Calculated properties

ωB97M-V/SMD//B3LYP-D4 predicts that the aqueous cleavage of the Ga-O bond of Ga(OH)F(H2O)-OGa(OH)2(H2O) (a cluster model of Ga2O3) by H3PO4 (3 further explicit waters, etchant at 1 mol/L, a path on which the metal first binds the new group) (remark: this method missed its lab check; the change with temperature is unreliable; the metal has fewer neighbors than in many solids, so may react far more easily than its film; the metal may hold too few waters; ωB97M-V's barriers on metals are below measured ones; forms with a further bridge, which can be much lower, were left out) has a largest free energy barrier at 80 °C measured from the reactants or any preceding minimum of 51.3 kJ/mol, a log₁₀(k_TST/s⁻¹) per bond (80 °C, [etchant] = 1 M) of 5.3, a largest free energy barrier at 160 °C measured from the reactants or any preceding minimum of 52.3 kJ/mol and a log₁₀(k_TST/s⁻¹) per bond (160 °C, [etchant] = 1 M) of 6.7.